HSE06 hybrid DFT gives an In_{Al} center in ordered Sc₀.₁₂₅Al₀.₈₇₅N (Cm) (alloy with ordered site occupancy, 2a crystallographic site with 4 adjacent nitrogen atoms, 1.91 Å away on average) (remark: this charge state isn't settled) a distance from the In atom to its nearest neighbour, N (charge -2) of 2.20 Å and a displacement of the In atom from the lattice site (charge -2) of 0.17 Å.

RPBE-D3//r²SCAN+rVV10 gives α-cristobalite SiO₂(101) with 4.9 Si-CH₃ per nm² and adsorbed Si₂H₆ (non-dissociative adsorption, θ = 0.61 nm⁻²) (remark: not checked against measurements) an adsorption energy (negative if bound) of -0.30 eV.

optB88-vdW//rev-vdW-DF2 gives the reaction Al(EtCp)(CH3)* → Al(EtCp)* + CH3* on Al-terminated RuAl(100) (remark: the same calculation in rev-vdW-DF2 missed its lab check) an activation barrier from the adsorbed reactant of 1.29 eV.

r²SCAN+rVV10//rev-vdW-DF2 gives O2 adsorbed on Ru(0001) precovered with 1.9 chd per nm² (1.59 nm² cell, chd: 1,3-cyclohexadiene) (remark: the same calculation in rev-vdW-DF2 missed its lab check on clean surfaces; an adsorbed state may be short-lived; only a state on top of the layer, and a chemisorbed one may have been missed) an adsorption energy (negative if bound) of -0.24 eV.

ωB97M-V//ωB97X-D3(BJ) gives the ionizing electron–GeCl₂(OH₂) collision producing GeCl₂ + H₂O⁺ + 2e in the gas phase (remark: not checked against measurements) a thermochemical threshold energy at 0 K of 13.03 eV.

HSE06 (partly with r²SCAN force constants) + T-matrix and Boltzmann transport gives a N_{P} center in zinc-blende gallium phosphide (1 × 10²⁰ neutral defects per cubic centimeter) (remark: the same calculation in r2SCAN missed its lab check) a mean phonon-defect scattering rate from the mass change alone (0.5 THz) of 0.00051 ns⁻¹, a mean phonon-defect scattering rate from the mass change alone (1 THz) of 0.0086 ns⁻¹, a mean phonon-defect scattering rate from the mass change alone (1.5 THz) of 0.048 ns⁻¹, a mean phonon-defect scattering rate from the mass change alone (2 THz) of 0.18 ns⁻¹ and a mean phonon-defect scattering rate from the mass change alone (3 THz) of 1.8 ns⁻¹.

r²SCAN+rVV10 gives SiF₄ adsorbed on a free-standing hexagonal BN monolayer (non-dissociative adsorption, θ = 0.74 nm⁻²) a net Bader charge on the adsorbate of -0.02 e and a vacuum level shift on adsorption of 0.02 eV.

GGA-PBEsol predicts that polar orthorhombic ZrO₂ (space group 29) with cation-site Fe at 6.25% and compensating O vacancies on 1.56% of the O sublattice (mechanically free, single Zr₃₀Fe₂O₆₃ SQS, monodomain, long axis as 1, polarization as 3, sign of P taken from the fluorite reference) (remark: not checked against measurements) has an elastic constant C44 of 70 GPa, an elastic constant C55 of 68 GPa and an elastic constant C66 of 103 GPa.

HSE06 on r²SCAN geometries predicts that a Ga atom (bonded to 4 O; 3.86 Å from the defect) at interstitial H (charge -1; as a hydroxyl; nearest metals Ga at 2.4 Å, In at 2.6 Å, In at 2.7 Å, In at 3.2 Å and In at 3.2 Å) in amorphous In-Ga-Zn-O (In:Ga:Zn = 2:2:1) (remark: such values missed their lab check; a learned potential made the glass; metals trap two of the electrons, and in HSE06 such forms are almost never as stable as charge +1; includes a lasting rearrangement of the glass) has a quadrupole coupling C_Q of ⁷¹Ga of -16.2 MHz.

PBE0-D3(BJ)//ωB97X-D3(BJ) gives the gas-phase dissociative ionization e⁻ + SiH(vinyl) → Si(vinyl) + H⁺ + 2 e⁻ (remark: not checked against measurements) a thermochemical threshold energy at 0 K of 16.67 eV.

RPBE//rev-vdW-DF2 predicts that the reaction H2* → 2 H* on Mo(110) precovered with 5.3 Cl per nm² (1.12 nm² cell) (remark: not checked against measurements) has a reaction energy (each species adsorbed separately) of -0.99 eV.

r²SCAN ΔSCF on r²SCAN+rVV10 geometries gives an F atom (bonded to 3 Co of the surface; one of 3 alike) of reacted ClF3 (split into Cl (on Co) and 3 × F (on Co)) on bare Co(0001) (coverage 1.19 per nm²) (remark: its lab check passed, but had no case like this; other products may be lower) a core-level F 1s binding energy (from the Fermi level, calibrated to one measured line) of 683.72 eV.

r2SCAN meta-GGA predicts that the vacancy left by removing one Al atom from the Al/Ni-terminated (110) surface of CsCl-type NiAl (ideal bulk-truncated surface) (remark: not checked against measurements) has a Vineyard attempt frequency (across [001]) of 82 THz and a magnitude of the saddle's imaginary frequency (across [001]) of 2.5 THz.

PBE0-D3(BJ)//ωB97X-D3(BJ) predicts that the gas-phase protolysis Si(CH3)3(N(CH3)2) + HCl → SiCl(CH3)3 + HN(CH3)2 (remark: the same calculation in ωB97M-V missed its lab check on activation energies) has an activation enthalpy at 298 K (from separated reactants, singlet path) of 5.2 kJ/mol.

CCSD(T)//ωB97X-D3(BJ) gives the bimolecular gas-phase exchange TaI₅ + Zn(C₂H₅)₂ → Ta(C₂H₅)I₄ + Zn(C₂H₅)I (remark: not checked against measurements) a reaction enthalpy at 298 K of -60.5 kJ/mol.

HSE06 on r²SCAN geometries predicts that an O atom (bonded to 1 In, 1 Ga and 2 Zn; 3.58 Å from the defect) at interstitial H (charge -1; as a hydroxyl; nearest metals In at 2.4 Å, In at 2.6 Å, In at 2.6 Å, Ga at 2.7 Å and In at 3.0 Å) in amorphous In-Ga-Zn-O (In:Ga:Zn = 5:1:3) (remark: such values missed their lab check; a learned potential made the glass; the structure isn't a minimum in HSE06; it may ionize in a larger cell; metals trap two of the electrons, and in HSE06 such forms are almost never as stable as charge +1) has a quadrupole coupling C_Q of ¹⁷O of 2.31 MHz.

harmonic transition-state theory on optB88-vdW//rev-vdW-DF2 predicts that the reaction Ti(C6H6)2* → Ti(cyclo[CCHCHCHCHCH])(C6H6)* + H* on Si-terminated C54-TiSi2(111) precovered with 15.4 Si per nm² (cell cross-section 1.82 nm^2) (remark: the same calculation in rev-vdW-DF2 missed its lab check on clean surfaces' barriers; the surface itself rearranges; the layer rearranges into a lower form than its reference; the barrier may be too high, as the path starts above the reactants' lowest state; the layer is metastable; the barrier may be too low, as DFT didn't follow the whole path) has a log10 of the backward rate constant in s⁻¹ (300 °C, per site at unit coverages) of -9.2.

rev-vdW-DF2 with spin-orbit coupling predicts that AbA/BcB/CaC-stacked 3-layer WS₂ (stacking written from the bottom layer up, anion sites capitalized, field-effect doping with two symmetric gates, 300 K electronic temperature, no relaxation upon doping) (remark: not checked against measurements) has a share of the carriers on layer 1 from the bottom with 0.3×10¹³ holes per cm² of 0.16, a share of the carriers on layer 2 from the bottom with 0.3×10¹³ holes per cm² of 0.57, a share of the carriers on layer 3 from the bottom with 0.3×10¹³ holes per cm² of 0.28, a share of the carriers on layer 1 from the bottom with 0.3×10¹³ electrons per cm² of 0.42, a share of the carriers on layer 2 from the bottom with 0.3×10¹³ electrons per cm² of 0.43 and a share of the carriers on layer 3 from the bottom with 0.3×10¹³ electrons per cm² of 0.15.

r2SCAN meta-GGA predicts that tantalum at the coincidence-lattice interface of copper (111) with the titanium-terminated (111) face of TiN (energetically preferred site, 0.66 nm² of interface per solute atom, 4:3 surface cells matched at 30°, mismatch strain of -2.4% and -2.4% taken up by TiN) (remark: an idealized interface, with no sites tried inside the TiN) has a shortest Ta-Cu distance from the solute of 2.52 Å, a shortest Ta-Ti distance from the solute of 2.56 Å, a Bader charge of the Ta solute of 0.63 e, a Hirshfeld magnetic moment of the Ta solute of 0.00 μB and a Voronoi volume of the Ta solute of 13.4 Å³.

rev-vdW-DF2 predicts that the band of the C-H stretch of CH3 bonded to N (the 2nd highest in wavenumber of 3 such; one mode per cell) at the reacting site after the step N-H* + HfCp(NMe2)3 → N-Hf(C5H5)(NMe2)2* + HNMe2 on (0001)-oriented β-Si₃N₄ with 6.0 NH₂ and 6.0 NH surface species per nm² (supercell cross-section 1.5 nm²) (remark: the product may have lower forms) has a mean length of the stretching bonds of 1.100 Å.

r²SCAN+rVV10 predicts that an antiparallel bilayer of HfSe2 with its upper layer shifted 1/6 of the cell's long diagonal from AbC CbA stacking (under a vertical pressure of 4 GPa, sites lettered from the bottom, anions in capitals, AbC AcB is at 1/3) (remark: not checked against measurements) has an energy (enthalpy) relative to AbC AcB stacking of 121.95 meV per unit cell, an interlayer spacing between the facing atomic planes of 3.074 Å and an electrostatic potential step (vacuum above minus below) of 25.2 mV.

HSE06 on r²SCAN geometries predicts that a Ga atom (neighbours O at 1.76, 1.82 and 1.94 Å; H at 1.72 Å; nearest metal Zn at 3.03 Å; 1.72 Å from the defect) at an O vacancy holding one H (charge +1; as H on metal; the missing O was bonded to 1 In and 2 Ga; nearest metals Ga at 1.8 Å, Ga at 1.8 Å, In at 2.2 Å, Zn at 3.4 Å and In at 3.4 Å) in underdense amorphous InGaZnO₄ of density 5.53 g/cm³ (remark: such values missed their lab check; a learned potential made the glass) has a quadrupole coupling C_Q of ⁷¹Ga of -31.9 MHz and a field-gradient asymmetry η of 0.77.

ωB97M-V//ωB97X-D3(BJ) gives the gas-phase dissociation Si(NMe2)3(NEtMe)⁺ → Si(NMe2)2(NEtMe)⁺ + NMe2 (remark: not checked against measurements) a dissociation energy at 0 K of 1.82 eV.

PBEsol on HSE06 geometries predicts that a Mo_{Hf} center in monoclinic hafnium oxide (P2₁/c) (charge -1, spin 3/2, about C1 symmetry, nucleus: O with 3 Hf at 2.12 to 2.24 Å and 1 Mo at 2.23 Å, 2.23 Å from the atom with the most spin) has an isotropic ¹⁷O hyperfine coupling a of -3.63 MHz, an axial ¹⁷O hyperfine coupling b (A∥ = a + 2b) of 1.33 MHz, a quadrupole coupling eQVzz/h of ¹⁷O of -0.93 MHz and a net spin on the atom (in its Voronoi cell) of 0.069 electrons.